{"formula": "Rb2MnF5", "sg": "P4/mmm", "case": "element: Mn", "xc": "r²SCAN+U+V (U and V by linear response)", "largest moment of an atom by r2SCAN+U+V [μB]": 3.30}